Calculated properties

[transition-state theory on rev-vdW-DF2//r2SCAN+rVV10] tungsten (110) surface with an ordered (2×1) oxygen adlayer in three-fold hollows at half-monolayer coverage, reaction [C2H6N]* + Ru(EtCp)2 → EtCp* + [C2H6N]Ru(EtCp) (Ru(EtCp)2 = bis(ethylcyclopentadienyl)ruthenium) at a full inhibitor layer of (dimethylamino)trimethylsilane (bound by SiMe3(NMe2) → SiC3H9* + C2H6N*; 1.2 per nm²), 1.70 nm² periodic slab, gas held at 10 Pa (remark: not checked against measurements; an inhibitor lifts off the surface, over an unknown barrier; from a constrained structure, not a true saddle; with estimated vibrations): decadic logarithm of the rate coefficient in s⁻¹ for reaction out of the adsorbed state at 250 °C = -22.7
[transition-state theory on optB88-vdW//r2SCAN+rVV10] clean TiN(100) surface, reaction Ru(cymene)(chd) → Ru(chd)* + cymene* (Ru(cymene)(chd) = (1,3-cyclohexadiene)(p-cymene)ruthenium) at a full inhibitor layer of bis(dimethylamino)dimethylsilane (bound by SiMe2(NMe2)2 → SiC4H12N* + C2H6N*; 1.1 per nm²), 1.78 nm² periodic slab, gas held at 10 Pa (remark: not checked against measurements; from a constrained structure, not a true saddle; its electronic state is in doubt; with estimated vibrations): decadic logarithm of the rate coefficient in s⁻¹ for reaction out of the adsorbed state at 250 °C = -35.7
[transition-state theory on optB88-vdW//r2SCAN+rVV10] amorphous HfO₂ film surface with an areal OH density of 6.7/nm², reaction O-H* + Hf(OiPr)4 → O-Hf(OiPr)3* + iPrOH (Hf(OiPr)4 = tetraisopropoxohafnium) at a full inhibitor layer of (dimethylamino)trimethylsilane (bound by SiMe3(NMe2) + H* → SiC3H9* + C2H7N; 2.5 per nm²), 1.19 nm² periodic slab, gas held at 10 Pa (remark: not checked against measurements; a surface atom is drawn up, over an unknown barrier; crowded by its periodic images; from a constrained structure, not a true saddle; one patch of a glass that a learned potential made; the top may be a constrained point on the way into the layer; with estimated vibrations): decadic logarithm of the rate coefficient in s⁻¹ for reaction out of the adsorbed state at 250 °C = 0.6
[transition-state theory on optB88-vdW//r2SCAN+rVV10] bare Ru(0001) surface, reaction [C6H5N]H* + Ru(acac)3 → [C6H5N]Ru(acac)2* + Hacac (Ru(acac)3 = tris(acetylacetonato)ruthenium) at a full inhibitor layer of aniline (bound by aniline → C6H6N* + ½ H2; 1.9 per nm²), 1.57 nm² periodic slab, gas held at 10 Pa (remark: not checked against measurements; the top may be a constrained point on the way into the layer; with estimated vibrations): decadic logarithm of the rate coefficient in s⁻¹ for reaction out of the adsorbed state at 250 °C = 3.8
[transition-state theory on rev-vdW-DF2//r2SCAN+rVV10] amorphous SiO₂ film surface with an areal OH density of 4.1/nm², reaction O-H* + RuCpEt(CO)2 → O-RuEt(CO)2* + CpH (RuCpEt(CO)2 = dicarbonyl(cyclopentadienyl)(ethyl)ruthenium) at a full inhibitor layer of bis(dimethylamino)dimethylsilane (bound by SiMe2(NMe2)2 + H* → SiC4H12N* + C2H7N; 2.1 per nm²), less one molecule per cell,, 1.45 nm² periodic slab, gas held at 10 Pa (remark: not checked against measurements; one patch of a glass that a learned potential made; the reference layer relaxed to a lower form; the slab has a lower form; with estimated vibrations): decadic logarithm of the rate coefficient in s⁻¹ for reaction out of the adsorbed state at 250 °C = -7.5
[transition-state theory on optB88-vdW//r2SCAN+rVV10] bare Cu(111) surface, reaction MoO2Cl2 → MoO2Cl* + Cl* at a full inhibitor layer of acetic acid (bound by AcOH → C2H3O2* + ½ H2; 6.7 per nm²), 1.48 nm² periodic slab, gas held at 10 Pa (remark: not checked against measurements; from a constrained structure, not a true saddle; the inhibitors move aside, over an unknown barrier; the top may be a constrained point on the way into the layer; with estimated vibrations): decadic logarithm of the rate coefficient in s⁻¹ for reaction out of the adsorbed state at 400 °C = 8.1, log10 of the rate constant of the reverse reaction in s⁻¹ at 400 °C = 6.5